Calculated properties

Task: estimate the HSE06 on r2SCAN+rVV10 geometries result for a free-standing (001) slab of polar orthorhombic (Pca21) Hf0.5Zr0.5O2 with 4 cation layers (c as the polar axis, Hf layers alternating with Zr layers, 26 Å² surface cell with 1 H⁺ bound to the negative side and 1 OH⁻ to the positive side) (remark: not checked against measurements; sensitive to the arrangement of H; the k-mesh can miss a band edge).
Answer: ionization potential of the positively poled surface 7.15 eV, ionization potential of the negatively polarized surface 7.09 eV, electron affinity of the positive polar surface 2.24 eV, EA (negative polar face) 2.17 eV and calculated band gap (counting any surface states) 4.92 eV

Q: What does r2SCAN+rVV10 give for a free-standing (010) slab of polar orthorhombic (Pca21) ZrO2 with 6 cation layers (polar along c, each face carrying 2 HCl per 27 Å² surface cell) (remark: not checked against measurements; sensitive to the arrangement of H; the k-mesh can miss a band edge)?
A: The energy from the valence band maximum to the vacuum level (average of both surfaces) is 8.09 eV, the electron affinity averaged over both surfaces is 4.33 eV and the calculated band gap (counting any surface states) is 3.76 eV.